Calculated properties

| formula | system | theory | remark | initial-state ΔBE(O 1s) vs. the O mean in the defect-free film [eV] | change in the atom's initial-state O 1s binding energy on introducing the defect [eV] |
|---|---|---|---|---|---|
| amorphous InGaZnO4 of low density (4.75 g/cm³) | O atom (bonded to 2 In and 1 Zn; to 3 In without the defect; 2.48 Å from the defect) at interstitial H (charge -1; as a hydroxyl; nearest metals Ga at 2.4 Å, In at 2.5 Å, Zn at 2.7 Å, In at 2.9 Å and In at 3.0 Å) | r²SCAN | not checked against measurements; a learned potential made the glass; metals trap two of the electrons, and in HSE06 such forms are almost never as stable as charge +1; without the cell's charged background, about 0.2 eV higher per unit of positive charge; with the core hole its sign may differ | -0.66 | -0.26 |